Simulation summary

Formula; Case; Functional; Most-elongated Cu-Cu bond distance at a strain of 0% [angstrom]; Maximum void radius under 0% tensile strain, atomic radii not subtracted [angstrom]
Ru substituting for Cu at the Σ5 (210)[001] symmetric tilt grain boundary in fcc Cu; one Ru atom per 0.14 nm² of boundary, pulled along its normal at 0 K with the lateral lattice held, 30-site bicrystal 3.6 Å across at its narrowest with boundaries 12 Å apart, strain counted from the clean bicrystal's length; r2SCAN; 2.42; 2.0